Computed values

Compound & Symmetry & Method & Remark & Bulk modulus [GPa] \\
\hline
Ti2TaSi5Ge & P1 & DFT (PBEsol) & - & 164 \\
AuAg$_6$Zn$_2$ & #12 & PET-OMat-S (machine-learned potential) & - & 90 \\
HfPd$_2$Cu & #59 & DFT (PBEsol) & - & 185 \\
ZrTiSn & #189 & DFT (PBEsol) & - & 121 \\
ordered Rb0.5K2.5As & No. 156 & DFT (PBEsol) & - & 14 \\
TlInCl$_6$ & #5 & rev-vdW-DF2 & - & 15 \\
VMo4Ge3 & I4/mcm & DFT (PBEsol) & - & 229 \\
Fe3Co6Ni4Pd2 & Cm & EAM (force field) & - & 158 \\
SrScPt$_2$Ga$_2$ & #164 & PET-OMat-S (machine-learned potential) & - & 75 \\
PbSbO2Cl & Cmcm & DFT (r2SCAN) & - & 56 \\
Na2LiCoH6 & Fm-3m & SevenNet-l3i5 (machine-learned potential) & - & 60 \\
Pb6S5 & C2/m & DFT (PBEsol) & - & 45 \\
Ba$_3$CaAu$_2$O$_4$Cl$_2$ & #6 & hybrid DFT (HSE06) & - & 45 \\
HfNi$_6$Si$_6$ & #191 & DFT (PBEsol) & - & 199 \\
CdZnS2 & I-42d & DFT (PBEsol) & - & 70 \\
Ti$_6$RuFe & #139 & PET-OMat-S (machine-learned potential) & - & 133 \\
Pb$_6$S$_2$Se$_3$Te & #12 & PET-MAD-S 1.6 (machine-learned potential) & - & 34 \\
La3In5 & Cmcm & HISS & - & 56 \\
Ta$_3$NbIr$_8$ & #1 & PET-OMat-S (machine-learned potential) & - & 280 \\
PdCuBr$_6$ & #12 & rVV10 & - & 18 \\
GdYSc$_2$O$_6$ & #31 & SevenNet-l3i5+D3(BJ) (machine-learned potential) & - & 165 \\
Zr$_3$S$_2$Te$_4$ & #156 & rVV10 & - & 31 \\
Sc$_6$RuIr$_4$ & #71 & MACE-MPA-0 (machine-learned potential) & - & 139 \\
CdZn$_2$STe$_2$ & #119 & PET-OMAD-S (machine-learned potential) & - & 52 \\
Ti$_2$VFe & #123 & SevenNet-l3i5 (machine-learned potential) & - & 164 \\
Zn6Se5Te & P31m & PET-OMAD-S (machine-learned potential) & - & 59 \\
BaMg$_5$Ga$_2$ & #71 & PET-MAD-S 1.6 (machine-learned potential) & - & 37 \\
La2Pd2Zn & C2/m & MACE-MPA-0 (machine-learned potential) & - & 64 \\
tetragonal antiperovskite Cr$_3$NAs & - & DFT (PBEsol) & doubtful & 214 \\
WIr3Co2 & C2/m & DFT (PBEsol) & - & 313 \\
ScAu$_3$O$_6$ & #2 & SevenNet-0+D3(BJ) (machine-learned potential) & - & 86 \\
MnCdAl$_4$O$_8$ & #216 & DFT (PBEsol) & - & 191 \\